When CdI2-type magnesium chloride is calculated with HSE06, the theoretical bandgap is 6.92 eV. Experiment gives MgCl2 (R-3m) a band gap of 9.2 eV.
We ran r2SCAN on V3CoB2 in Amm2 and found that its theoretical bandgap is 0.00 eV.